NiAl2 in P-3m1, (11-20) surface, 11.1 Å film
functional: DFT-LDA
WF: 4.31 eV

rock-salt VC in Fm-3m
functional: r2SCAN+rVV10
theoretical band gap: 0.00 eV
observed: band gap 0 eV (NaCl type, a metal, no gap)

PdSb2 in Pa-3, (001) surface, 6.5 Å film
functional: GGA-PBEsol
remark: doubtful
electronic density of states near the Fermi level (within about 0.2 eV): 0.282 states/eV per atom

Cd2SSe in P3m1, Au_Cd (next to 3 S and 1 Se), 1 out of 18
functional: GGA-PBE
substitutional energy: 2.32 eV

SnBiSbTe4 in R3m, nanosheet, 1 ML
functional: vdW-DF-cx
remark: doubtful
ionization energy: 5.05 eV

Zn2NCl in R3m
functional: PET-OMat-S+D3(BJ) (machine-learned potential)
mean atomic volume: 16.6 Å^3/atom

LiVO2 in R-3m, (11-20) surface, 5.5 Å film
functional: GGA-PBEsol
WF: 3.39 eV

Li2PtSb in F-43m
functional: GGA-PBE
lattice constant a: 6.361 Å
density: 8.537 g/cc
average nearest-neighbor distance ⟨dNN⟩: 2.754 Å
shortest nearest-neighbor distance: 2.754 Å

Hf2TiCN2 in P3m1, B_C, 1 out of 4
functional: r2SCAN meta-GGA
substitutional energy: 0.95 eV

rutile WO2 (100) in P4_2/mnm, 7.4-Å-thick slab
functional: GGA-PBEsol
average nearest-neighbor distance ⟨dNN⟩: 1.942 Å
film thickness measured between the outermost atomic centers: 7.591 Å
shortest nearest-neighbor distance: 1.895 Å

L12 Fe3Ni in Pm-3m
functional: r2SCAN meta-GGA
electronic density of states near the Fermi level (within about 0.4 eV): 0.913 states/eV per atom
spin polarization around the Fermi energy: -72.31 %
highest spin magnetic moment among all atomic sites: 2.882 μB

Ga4Al2P5N in C2, Zn substituting for Al, 1 in 6
functional: r2SCAN meta-GGA
substitutional energy: 1.78 eV

In4PN3 in P-43m
functional: PET-MAD-S 1.6 (machine-learned potential)
mean atomic volume: 17.8 Å^3/atom

layered hexagonal AlN in P6_3/mmc
functional: GLLB-SC
theoretical band gap: 5.12 eV
observed: AlN (adamantine, P63mc): band gap 6.2 eV (300 K)

In2PSb in P-4m2, Sn_Sb, 1 out of 8
functional: DFT-LDA
remark: doubtful: it includes the strain energy of another functional's geometry
substitutional energy: 0.81 eV

NbN in I41md, (110) surface, 9.3 Å film
functional: GGA-PBE
surface energy per unit area: 2.71 J m-2